crystal & space group & case & method & remark & result \\
\hline
InAlO₃ & R32 & - & SevenNet-0 (machine-learned potential) & - & lowest optical phonon at the zone centre (negative if imaginary) 140.1 cm⁻¹ \\
Al₃PAs₂ & Imm2 & +1% uniaxial strain along [100] & PBE & - & lowest optical phonon at the zone centre (negative if imaginary) 97.01 cm⁻¹; mean electronic relative permittivity 9.085 \\
HfTiGe₂Si₂ & F222 & - & MACE-MPA-0 (machine-learned potential) & - & lowest optical phonon at the zone centre (negative if imaginary) 99.58 cm⁻¹ \\
GeSnO₄ & P2₁/c & - & PET-MAD-S 1.6 (machine-learned potential) & - & lowest optical phonon at the zone centre (negative if imaginary) 140.3 cm⁻¹ \\
Zn₃SeTe₂ & P3m1 & - & Stillinger-Weber (force field) & - & lowest optical phonon at the zone centre (negative if imaginary) 54.90 cm⁻¹ \\
beta-NaFeO2-type magnesium silicon nitride & - & - & PBEsol & - & lowest optical phonon at the zone centre (negative if imaginary) 212.6 cm⁻¹; mean electronic relative permittivity 4.381; long-wavelength refractive index (mean over directions) 2.093 \\
sodium sulfate (Na₂SO₄) & Cmcm & - & r2SCAN & - & lowest optical phonon at the zone centre (negative if imaginary) 23.96 cm⁻¹ \\
WTiO₄ & Cmmm & - & PBE & - & lowest optical phonon at the zone centre (negative if imaginary) 139.1 cm⁻¹ \\
B₂PN & P4̄m2 & - & PET-OMAD-S (machine-learned potential) & - & lowest optical phonon at the zone centre (negative if imaginary) 399.1 cm⁻¹ \\
PbSnO₂ & P4mm & - & LDA & - & lowest optical phonon at the zone centre (negative if imaginary) 101.8 cm⁻¹ \\
KScSn₂O₆ & P4/mmm & - & r2SCAN & - & lowest optical phonon at the zone centre (negative if imaginary) -267.0 cm⁻¹ \\
Hf₂CuAl & P3m1 & - & SevenNet-0 (machine-learned potential) & - & lowest optical phonon at the zone centre (negative if imaginary) 52.19 cm⁻¹ \\
Cd₅PbS₆ & Cm & - & PET-OMat-S (machine-learned potential) & - & lowest optical phonon at the zone centre (negative if imaginary) 36.72 cm⁻¹ \\
CsLaS₂ & R3̄m & +3% biaxial strain in the (0001) plane & PBEsol & - & lowest optical phonon at the zone centre (negative if imaginary) 53.62 cm⁻¹ \\
hafnium silicate (HfSiO₄) & F4̄3m & - & PBEsol & doubtful & lowest optical phonon at the zone centre (negative if imaginary) 54.31 cm⁻¹ \\
delafossite CuRhO2 & R-3m & - & PET-OMAD-S (machine-learned potential) & - & lowest optical phonon at the zone centre (negative if imaginary) 127.6 cm⁻¹ \\
PbSrNb₂O₆ & P4/mmm & - & SevenNet-0 (machine-learned potential) & - & lowest optical phonon at the zone centre (negative if imaginary) -28.26 cm⁻¹ \\
alpha-GeTe & R3m & +1.6% biaxial strain in the (11-20) plane, other dimensions held & PBEsol & - & lowest optical phonon at the zone centre (negative if imaginary) 78.40 cm⁻¹ \\
In4PSb3 & P-4m2 & - & WC & - & lowest optical phonon at the zone centre (negative if imaginary) 33.71 cm⁻¹ \\
tantalum digermanide (TaGe₂) & I4/mmm & +3% uniaxial strain along [100], other dimensions held & PET-OMat-S (machine-learned potential) & - & lowest optical phonon at the zone centre (negative if imaginary) 137.7 cm⁻¹ \\
Ge9Si & I-4m2 & +2.25% shear strain between [100] and [001] & PBE+D3(BJ) & - & lowest optical phonon at the zone centre (negative if imaginary) 60.66 cm⁻¹ \\
zinc-blende indium arsenide & F4̄3m & -1.5% biaxial strain in the (001) plane & PBEsol+D3 & - & lowest optical phonon at the zone centre (negative if imaginary) 221.8 cm⁻¹ \\
VFeBi & F4̄3m & - & PET-OMat-S (machine-learned potential) & - & lowest optical phonon at the zone centre (negative if imaginary) 180.7 cm⁻¹ \\
SnSi₇ & R3 & at 6 GPa & PBEsol & - & lowest optical phonon at the zone centre (negative if imaginary) 50.01 cm⁻¹ \\
Cd₄S₃Te & P3m1 & -3.6% biaxial strain in the (0001) plane, other dimensions held & r2SCAN & - & lowest optical phonon at the zone centre (negative if imaginary) 14.44 cm⁻¹ \\
anatase titanium dioxide & - & -2% biaxial strain in the (110) plane & PBEsol & - & lowest optical phonon at the zone centre (negative if imaginary) 139.4 cm⁻¹ \\
HgZnS₂ & P6₃mc & - & Stillinger-Weber (force field) & - & lowest optical phonon at the zone centre (negative if imaginary) 38.93 cm⁻¹ \\
BiPb₂TaO₆ & Fm3̄m & - & MACE-MPA-0 (machine-learned potential) & - & lowest optical phonon at the zone centre (negative if imaginary) -209.9 cm⁻¹ \\
fluorite-type Al₂Cu & Fm3̄m & - & PBE & - & lowest optical phonon at the zone centre (negative if imaginary) 250.3 cm⁻¹ \\
α-cristobalite silica & P4₁2₁2 & - & PBEsol & - & lowest optical phonon at the zone centre (negative if imaginary) 38.67 cm⁻¹ \\
Zn₅HgTe₆ & P3m1 & - & MACE-MPA-0 (machine-learned potential) & - & lowest optical phonon at the zone centre (negative if imaginary) 21.75 cm⁻¹ \\
MgBeSe₂ & R3̄m & - & PET-MAD-S 1.6 (machine-learned potential) & - & lowest optical phonon at the zone centre (negative if imaginary) 41.70 cm⁻¹ \\